formula; space group; case; functional; remark; result; experiment
Ca3La3Ge4; Amm2; -; r2SCAN meta-GGA; -; computed bandgap 0.00 eV; -
CaSiO₃; P2₁2₁2₁; -; r2SCAN meta-GGA; -; E_f -3.20 eV atom⁻¹; CaSiO3 (wollastonite, P-1): formation enthalpy = -390.6 kcal/mol (298 K)
In₂Bi; P6₃/mmc; (0001)-oriented surface; r2SCAN+rVV10; -; E_surf 0.50 J m-2; -
omega-WB₂; -; -; r2SCAN meta-GGA; -; E_f -0.33 eV atom⁻¹; -
Mg3Ag2; R-3m; (10-17) surface; r2SCAN meta-GGA; -; E_surf 0.95 J m-2; -
Ti₃GeC₂; P6₃/mmc; (101̄0)-oriented surface; r2SCAN meta-GGA; on (10−10), O next to Ti, H to C and Ti; "dissociation barrier of adsorbed H₂O (r2SCAN) 0.46 eV; r2SCAN transition-state energy for H₂O dissociation -0.341 eV"; -
HfTe3; P21/m; -; r2SCAN+D4; -; "Wulff shape elongation 2.35; equilibrium morphology flatness 1.6; dominant facet family's share of the equilibrium crystal shape (ECS) area 43 %; average surface energy γ_avg of the Wulff particle 0.26 J m-2; energy of formation of a 5 nm nanocrystal -0.652 eV atom⁻¹; sphericity of the Wulff shape 0.78"; -
CaPt3O6; Cmmm; -; a search for surface states (r2SCAN); -; "computed in-gap extent of unoccupied surface states below the bulk CBM 0.39 eV; computed extension of filled surface states into the gap from the valence band edge 0.00 eV; computed part of the energy gap Eg taken up by surface states 0.31 eV"; -
Y₄C₇; P2₁/c; -; r2SCAN+rVV10; -; bulk modulus B 124 GPa; -
CuZn₂AlSe₄; I4̄2m; (110)-oriented surface; r2SCAN meta-GGA; -; E_surf 0.47 J m-2; -
chalcopyrite CdSiAs₂; -; temperature: 300, bands: hse06, doping: 18; r2SCAN's bands fitted to HSE06's (without spin-orbit coupling); -; input band gap at the HSE06 level (below zero for overlapping bands) 1.43 eV; -
Gd15Bi16ScO48; R3; -; r2SCAN meta-GGA; the magnetic order is undecided; magnetization M 0.09 μB per atom; -
Hf₇ZrO₁₆; P1̄; point defect F_O; r2SCAN, against HSE06's band edges; -; "defect donor level below the conduction band edge 0.77 eV; depth ΔE of the deepest defect level from the closer of Ec and Ev 0.77 eV"; -
TaNb₄B₆; Cmmm; -; r2SCAN meta-GGA; -; E_f -0.84 eV atom⁻¹; -
CaHoGaO₄; Pnma; -; r2SCAN meta-GGA; -; "crystal density 5.78 g/cm3; energy relative to competing phases -11 meV/atom"; -
Ta₂As₄O₁₅; P2₁; (102̄)-oriented surface; r2SCAN meta-GGA; -; E_surf 0.72 J m-2; -
Y₃Fe₂Ru₄; P1̄; -; r2SCAN meta-GGA; -; mean E_vac for a set of vacancies 2.12 eV; -
pyrite-type CdSe2; Pa-3; (210) surface; r2SCAN+rVV10; -; E_surf 0.51 J m-2; -
Sc₂W₃Ge₄; Pnma; -; r2SCAN meta-GGA; with spin-orbit coupling; energy relative to competing phases 36 meV/atom; -
ScSbS₃; Pnma; -; r2SCAN+D4; -; magnetization M 0.00 μB per atom; -
Bi2OsO6; C2/c; -; r2SCAN meta-GGA; -; "crystal density 9.96 g/cm3; energy relative to competing phases -17 meV/atom; cohesive energy of the solid 4.54 eV atom⁻¹; DOS at the Fermi level 0.23 per eV per atom"; -
Ag₃Hg₂In₃Te₈; P4̄; point defect Hᵢ; r2SCAN+rVV10, against HSE06's band edges; -; formation energy of H_i⁺ at the VBM 1.12 eV; -
Zr₂Al₃; Fdd2; (331)-oriented surface; r2SCAN+rVV10; -; E_surf 2.09 J m-2; -
Ca₃EuO₄; P4/mmm; -; r2SCAN+rVV10; -; E_f -3.21 eV atom⁻¹; -